Simulation summary

| compound | space group | method | reflectivity at 450 nm [%] | reflectivity at 550 nm [%] | reflectivity at 633 nm [%] | reflectivity at 650 nm [%] |
|---|---|---|---|---|---|---|
| Y2MnSi | Amm2 | r²SCAN | 46 | 50 | 49 | 49 |
| Ni5IrGa6 | C2/m | r²SCAN | 45 | 43 | 45 | 46 |
| YPd4AuAl2 | I4/mmm | r²SCAN | 52 | 52 | 49 | 50 |
| V5B2As | I4/mcm | r²SCAN | 51 | 52 | 56 | 56 |
| La3Pd2Zn2Si4 | Immm | r²SCAN | 50 | 50 | 45 | 45 |
| Ti2ZnC | P6_3/mmc | r²SCAN | 50 | 37 | 41 | 42 |
| CuSn4 | I4/mmm | r²SCAN | 85 | 87 | 87 | 87 |
| SrAu2GaAl | P4/nmm | r²SCAN | 65 | 65 | 62 | 62 |
| Mg2ScNb3N6 | C2/m | r²SCAN | 26 | 27 | 47 | 50 |
| La2MgPt3Sn4 | P-4m2 | r²SCAN | 44 | 48 | 47 | 46 |
| LaPdAuSn | P-6m2 | r²SCAN | 35 | 45 | 44 | 46 |
| CuNi2O4 | Fd-3m | r2SCAN+U | 26 | 24 | 41 | 44 |